Simulation summary

Calculations on B4P2BiSb (space group P-4m2) with TPSS yield a volume per atom of 15.2 Å3/atom.

Calculations on orthorhombic ZnAuTa2 (space group Cmm2) with TM yield a volume per atom of 16.6 Å3/atom.

Calculations on monoclinic ZnCaP (space group C2/m) (+1% uniaxial strain along [010]) with PBEsol yield a volume per atom of 20.6 Å3/atom.

Calculations on rhombohedral BiAsSe3 (space group R3m) (at 3 GPa) with LDA yield a volume per atom of 23.1 Å3/atom.